GFN1-xTB (tight binding) run on CuAu-ordered Al0.5Ga0.5As in P-4m2 finished: G_VRH = 28.65 GPa, VRH Young's modulus = 74.56 GPa, E_mix (ref. GaAs and AlAs, both F-43m) = -30.06 meV/atom, polycrystalline Poisson's ratio ν (Hill average) = 0.301, aggregate compressional wave velocity V_P = 4.736 km/s, transverse sound velocity v_t of the polycrystalline aggregate = 2.525 km/s
WC run on monoclinic Zn2CdMg3O6 in Pm finished: calculated largest energy gap near the Fermi level = 1.123 eV, calculated highest occupied to lowest unoccupied eigenvalue gap = 1.123 eV
spline MEAM (force field) run on α-wolfram(110) surface, 20.1 Å thick finished: surface energy = 2.92 J m-2 [measured: W (Im-3m): mean surface energy 2.9 J/m² (crystal-vapour)]
DFT (r2SCAN) run on trigonal ordered Cd0.5Zn0.5Te in P3m1 finished: volume per atom = 31.8 Å3/atom
PBE+D3(BJ) run on CuSn3O4 in Pmm2, sheet, 2 layers finished: mean NN distance = 2.073 Å, thickness t measured between outermost atomic centres = 7.147 Å, average layer spacing d_avg = 4.731 Å
vdW-DF-C09 run on hexagonal ordered In0.5Al0.5Te in P-6m2 finished: volume per atom = 33.2 Å3/atom
r²SCAN+D3(BJ) run on In4PAs3 in Cm (remark: doubtful: it includes the strain energy of another functional's geometry) finished: ΔE_f = -0.37 eV/atom
MACE-MPA-0 (machine-learned potential) run on α-cobalt metal(0001) surface in P6_3/mmc, 11.9 Å thick finished: surface energy = 2.27 J m-2 [measured: Co (β (HCP), P63/mmc): mean surface energy 2.1 J/m²]